| Formula | Case | Theory | Remark | Stable charge state throughout the Si band gap [e] |
|---|---|---|---|---|
| regular Si atom (as a self-trapping site) near the interface of HfO2/SiO2 on Si(001) (model 2) | 2.3 Å into the amorphous SiO2 from interface 3, the second interface of SiO2 with HfO2, at a site bonded to 4 O | TASK | one site in one model; shallow levels aren't counted | 0.00 |
| O-decorated regular Si-Si bond near the Si4O5N2/Si(001) interface | 0.1 Å into the amorphous Si4O5N2 from interface 2 | r²SCAN | one site in one model; shallow levels aren't counted; the defect moves or rebonds away from this site | 0.00 |
| Si on Al's site near the interface of Al2O3 on Si(001) | 3.6 Å into the amorphous Al2O3 from interface 2, the lower (001) face of Si against Al2O3, at a site bonded to 4 O | HSE06 | one site in one model; shallow levels aren't counted; includes a wider rearrangement of the stack | 1 |
| O_i near the interfaces of the Hf0.5Zr0.5O2/SiO2/Si(001) stack | 1.9 Å into the amorphous Hf0.5Zr0.5O2 from interface 3, the second interface of SiO2 with Hf0.5Zr0.5O2, bonded to 1 Hf + 1 O + 1 Zr at charge 0, bonded to 1 Hf + 1 Zr at charge -2 | r²SCAN | one site in one model; shallow levels aren't counted; includes a wider rearrangement of the stack; the defect moves or rebonds away from this site; its depth differs with its charge | -2 |